the dissociation of adsorbed HCOOH into adsorbed CHOH and O on CH₂CHCHCH₂-precovered Ru(0001) (2.0 CH₂CHCHCH₂ per nm²) (surface cell area 1.02 nm²) was studied in harmonic transition-state theory on r2SCAN+rVV10//rev-vdW-DF2 (remark: the same calculation in rev-vdW-DF2 missed its lab check on clean surfaces' barriers; any barrier to entering the layer is left out), where its base-10 logarithm of the reaction probability per incident gas molecule at 300 °C, if not blocked by the layer equals -2.8. Within harmonic transition-state theory on rev-vdW-DF2, the elementary step CH₃CH₂OH* → CH₃CHOH* + H* on F-covered Rh(111) with 9.9 preadsorbed F atoms per nm² (surface cell area 1.01 nm²) (remark: this method missed its lab check on clean surfaces' barriers; any barrier to entering the layer is left out) is found to have a base-10 logarithm of the reaction probability per incident gas molecule at 300 °C, if not blocked by the layer of 0.0. the surface step SiH₃CH₃* → CH₃* + SiH₃* on Si-terminated tetragonal MoSi₂(112) with a preadsorbed Br coverage of 6.5 nm⁻² (surface cell area 1.24 nm²) was studied in harmonic transition-state theory on optB88-vdW//rev-vdW-DF2 (remark: the same calculation in rev-vdW-DF2 missed its lab check on clean surfaces' barriers; the layer has a lower arrangement that the search missed; the surface itself rearranges; the layer rearranges into a higher form than its reference, and a lower one may exist), where its base-10 logarithm of the reaction probability per incident gas molecule at 300 °C, if not blocked by the layer equals -23.1. Within harmonic transition-state theory on RPBE//rev-vdW-DF2, Si₂H₆* → SiH₃SiH₂* + H* on the Si-terminated NbSi₂(101̄2) surface with 7.8 CH₃/nm² preadsorbed (surface cell area 1.53 nm²) (remark: the surface itself rearranges; the layer rearranges into a higher form than its reference, and a lower one may exist; may include a further rebuilding of the surface; any barrier to entering the layer is left out; only an estimate, as no saddle converged) is found to have a base-10 logarithm of the reaction probability per incident gas molecule at 300 °C, if not blocked by the layer of -14.0.